{"formula": "GeSb4Se4", "sg": "P-3m1, trigonal", "xc": "r2SCAN+rVV10", "reflectance (450 nm) [%]": 61, "reflectance (550 nm) [%]": 63, "reflectance (633 nm) [%]": 60, "reflectance (650 nm) [%]": 60}
{"formula": "Sr3Au4Zn2", "sg": "C2/m, monoclinic", "xc": "DFT (r2SCAN)", "reflectance (450 nm) [%]": 55, "reflectance (550 nm) [%]": 55, "reflectance (633 nm) [%]": 55, "reflectance (650 nm) [%]": 55}
{"formula": "Ta2VRh", "sg": "P4/mmm, tetragonal", "xc": "DFT (r2SCAN)", "reflectance (450 nm) [%]": 52, "reflectance (550 nm) [%]": 61, "reflectance (633 nm) [%]": 62, "reflectance (650 nm) [%]": 62}
{"formula": "Ca12Bi4N3Se", "sg": "Im-3m", "xc": "r2SCAN+rVV10", "reflectance (450 nm) [%]": 35, "reflectance (550 nm) [%]": 33, "reflectance (633 nm) [%]": 29, "reflectance (650 nm) [%]": 28}